Simulation summary

Within collision-limit rate theory on r2SCAN-D4//ωB97X-D3(BJ), the gas-phase formation of In(NH2)2F and HF from In(NH2)F2 and NH3 by protonolysis (remark: the same calculation in ωB97M-V missed its lab check on rates; no saddle was found, and the real rate may be far lower; the pair may be trapped as a complex) is found to have a log10 of an upper bound on the rate constant in cm³ molecule⁻¹ s⁻¹ (100 °C, high-pressure limit) of -16.2, a log10 of an upper bound on the rate constant in cm³ molecule⁻¹ s⁻¹ (200 °C, high-pressure limit) of -14.7, a log10 of an upper bound on the rate constant in cm³ molecule⁻¹ s⁻¹ (300 °C, high-pressure limit) of -13.7 and a log10 of an upper bound on the rate constant in cm³ molecule⁻¹ s⁻¹ (400 °C, high-pressure limit) of -13.0.

the gas-phase protolysis Cu(dmap)2 + H2O2 → Cu(dmap)(OOH) + Hdmap (Hdmap: 1-dimethylamino-2-propanol, dmap: 1-dimethylamino-2-propoxide) was studied in collision-limit rate theory on PW6B95-D3(BJ)//ωB97X-D3(BJ) (remark: the same calculation in ωB97M-V missed its lab check on rates; no saddle was found, and the real rate may be far lower), where its log10 of an upper bound on the rate constant in cm³ molecule⁻¹ s⁻¹ (100 °C, high-pressure limit) equals -15.7, its log10 of an upper bound on the rate constant in cm³ molecule⁻¹ s⁻¹ (200 °C, high-pressure limit) equals -13.8, its log10 of an upper bound on the rate constant in cm³ molecule⁻¹ s⁻¹ (300 °C, high-pressure limit) equals -12.6 and its log10 of an upper bound on the rate constant in cm³ molecule⁻¹ s⁻¹ (400 °C, high-pressure limit) equals -11.7.

Within collision-limit rate theory on CCSD(T)//ωB97X-D3(BJ), the gas-phase ligand-exchange reaction Hf(CH3)3Cl + Al(CH3)3 → Hf(CH3)4 + Al(CH3)2Cl (remark: not checked against measurements; no saddle was found, and the real rate may be far lower) is found to have a log10 of an upper bound on the rate constant in cm³ molecule⁻¹ s⁻¹ (100 °C, high-pressure limit) of -15.8, a log10 of an upper bound on the rate constant in cm³ molecule⁻¹ s⁻¹ (200 °C, high-pressure limit) of -14.4, a log10 of an upper bound on the rate constant in cm³ molecule⁻¹ s⁻¹ (300 °C, high-pressure limit) of -13.5 and a log10 of an upper bound on the rate constant in cm³ molecule⁻¹ s⁻¹ (400 °C, high-pressure limit) of -12.8.

the gas-phase abstraction SiH(N(CH3)2)3 + Br → SiH(N(CH2)(CH3))(N(CH3)2)2 + HBr was studied in collision-limit rate theory on PW6B95-D3(BJ)//ωB97X-D3(BJ) (remark: no saddle was found, and the real rate may be far lower), where its log10 of an upper bound on the rate constant in cm³ molecule⁻¹ s⁻¹ (100 °C, high-pressure limit) equals -9.7, its log10 of an upper bound on the rate constant in cm³ molecule⁻¹ s⁻¹ (200 °C, high-pressure limit) equals -9.6, its log10 of an upper bound on the rate constant in cm³ molecule⁻¹ s⁻¹ (300 °C, high-pressure limit) equals -9.5 and its log10 of an upper bound on the rate constant in cm³ molecule⁻¹ s⁻¹ (400 °C, high-pressure limit) equals -9.4.